rev-vdW-DF2 run on reaction Ru(hfac)2(CO)2* → Ru(hfac)(CO)2* + hfac* on Ru(0001) precovered with 15.7 Zn per nm², 1.59 nm² cell, hfac: hexafluoroacetylacetonate (remark: DFT didn't follow the whole path) finished: r(Ru···O) of the scissile bond in the transition structure = 2.09 Å, imaginary frequency of the transition state (magnitude, rigid slab) = 53 cm^-1, Bader charge on the adsorbate in the transition state (net) = -0.58 e, change in forward activation energy on including zero-point energy = -0.09 eV